Computed values

formula & system & functional & remark & result \\
\hline
clean (111) surface of copper & inhibitor layer of pyrrole (bound by pyrrole → C4H4N* + ½ H2), 1.48 nm² supercell & rev-vdW-DF2//r2SCAN+rVV10 & r2SCAN+rVV10 missed its lab check on layers' densities and losses; the full layer is unfavourable at 200 °C and 100 Pa & reaction energy per added molecule from 3.4 to 4 per nm² 0.07 eV; reaction energy per added molecule from 4 to 4.7 per nm² 0.55 eV \\
clean (110) surface of tungsten & inhibitor layer of trimethoxy(phenyl)silane (bound by SiPh(OMe)3 → SiC9H13O3* + ½ H2), 1.48 nm² supercell & RPBE//r2SCAN+rVV10 & r2SCAN+rVV10 missed its lab check on layers' densities and losses; a molecule has in effect broken & reaction energy per added molecule from 0.7 to 1.3 per nm² 0.85 eV; reaction energy per added molecule from 1.3 to 2 per nm² 1.43 eV \\
amorphous Al$_2$O$_3$ with 7.2 OH per 100 Å² of surface & inhibitor layer of CF3C2H4SH (bound by CF3C2H4SH + OH* → C3H4SF3* + H2O), 1.11 nm² supercell & r2SCAN+rVV10 & this method missed its lab check on layers' densities and losses; one patch of a glass that a learned potential made; the full layer is unfavourable at 200 °C and 100 Pa; the slab has a lower form & reaction energy per added molecule from 1.8 to 2.7 per nm² 0.21 eV; reaction energy per added molecule from 2.7 to 3.6 per nm² 0.49 eV \\
adsorbate-free monoclinic HfO$_2$(001) surface & ordered monolayer of the amine C6H7N (R-NH2 → RNH2*, R = phenyl) & BEEF-vdW on rev-vdW-DF2 geometries & not checked against measurements; a small difference, which magnifies errors; at one density or more, includes a rearrangement of the surface & energy change per molecule added on taking the packing density from 2.53 to 3.79 per nm² (negative if energy is released) -1.0 eV \\
methylated amorphous SiO$_2$ with 2.8 Si-CH$_3$/nm² and 1.4 OH/nm² (model of SiOCH) & inhibitor layer of HCOOH (bound by HCOOH + OH* → CHO2* + H2O), 1.45 nm² supercell & rev-vdW-DF2//r2SCAN+rVV10 & r2SCAN+rVV10 missed its lab check on layers' densities and losses; one patch of a glass that a learned potential made; the slab may have a lower form & reaction energy per added molecule from 0 to 0.7 per nm² 0.12 eV \\